Relaxed structures from a DFT study of the reaction Ru(acac)2(CO)2* → Ru(acac)(CO)2* + acac* on Ru(0001) precovered with 5.0 H per nm²

They can include metastable forms and reference structures, such as a clean host or a free molecule. Learned potentials proposed many of the starting structures, and made any amorphous part.

A slab (H8Ru100), relaxed in rev-vdW-DF2 with the first 50 atoms held:
108
Lattice="13.5531 0 0 -6.7765 11.7373 0 0 0 27.5" pbc="T T F"
Ru 0 1.565 6
Ru 2.711 1.565 6
Ru 5.421 1.565 6
Ru 8.132 1.565 6
Ru 10.842 1.565 6
Ru -1.355 3.912 6
Ru 1.355 3.912 6
Ru 4.066 3.912 6
Ru 6.777 3.912 6
Ru 9.487 3.912 6
Ru -2.711 6.26 6
Ru 0 6.26 6
Ru 2.711 6.26 6
Ru 5.421 6.26 6
Ru 8.132 6.26 6
Ru -4.066 8.607 6
Ru -1.355 8.607 6
Ru 1.355 8.607 6
Ru 4.066 8.607 6
Ru 6.776 8.607 6
Ru -5.421 10.955 6
Ru -2.711 10.955 6
Ru 0 10.955 6
Ru 2.711 10.955 6
Ru 5.421 10.955 6
Ru 1.355 0.782 8.138
Ru 4.066 0.782 8.138
Ru 6.777 0.782 8.138
Ru 9.487 0.782 8.138
Ru 12.198 0.782 8.138
Ru 0 3.13 8.138
Ru 2.711 3.13 8.138
Ru 5.421 3.13 8.138
Ru 8.132 3.13 8.138
Ru 10.843 3.13 8.138
Ru -1.355 5.477 8.138
Ru 1.355 5.477 8.138
Ru 4.066 5.477 8.138
Ru 6.777 5.477 8.138
Ru 9.487 5.477 8.138
Ru -2.711 7.825 8.138
Ru 0 7.825 8.138
Ru 2.711 7.825 8.138
Ru 5.421 7.825 8.138
Ru 8.132 7.825 8.138
Ru -4.066 10.172 8.138
Ru -1.355 10.172 8.138
Ru 1.355 10.172 8.138
Ru 4.066 10.172 8.138
Ru 6.777 10.172 8.138
Ru 0.002 1.567 10.265
Ru 2.714 1.565 10.26
Ru 5.422 1.562 10.271
Ru 8.13 1.561 10.254
Ru 10.841 1.567 10.263
Ru -1.353 3.913 10.274
Ru 1.352 3.911 10.271
Ru 4.065 3.913 10.272
Ru 6.777 3.911 10.27
Ru 9.489 3.913 10.274
Ru -2.706 6.263 10.266
Ru -0.001 6.26 10.27
Ru 2.711 6.262 10.268
Ru 5.421 6.266 10.267
Ru 8.138 6.262 10.277
Ru -4.06 8.607 10.266
Ru -1.358 8.603 10.275
Ru 1.352 8.605 10.273
Ru 4.062 8.605 10.26
Ru 6.779 8.602 10.266
Ru -5.423 10.951 10.27
Ru -2.71 10.954 10.263
Ru 0.001 10.954 10.266
Ru 2.713 10.952 10.266
Ru 5.421 10.951 10.268
Ru -0.016 3.148 12.335
Ru 10.87 3.141 12.335
Ru 4.061 5.449 12.328
Ru -1.35 5.478 12.333
Ru 1.364 5.479 12.329
Ru -2.714 7.824 12.336
Ru 0.002 7.821 12.334
Ru -4.051 10.156 12.33
Ru -1.351 10.164 12.328
Ru 1.335 10.162 12.329
Ru 6.81 10.168 12.347
Ru 1.356 0.777 12.368
Ru 4.064 0.76 12.386
Ru 6.783 0.765 12.387
Ru 9.492 0.776 12.363
Ru 12.199 0.794 12.363
Ru 8.151 3.137 12.372
Ru 2.694 3.161 12.358
Ru 5.41 3.161 12.358
Ru 6.765 5.471 12.367
Ru 9.52 5.472 12.352
Ru 2.689 7.813 12.36
Ru 5.422 7.831 12.372
Ru 8.147 7.848 12.351
Ru 4.056 10.165 12.373
H 0.018 0.017 13.436
H 10.828 0.016 13.443
H 5.416 1.536 13.416
H 8.151 1.548 13.438
H 2.691 1.562 13.422
H 8.136 4.677 13.433
H 6.761 7.05 13.428
H 4.047 8.594 13.442
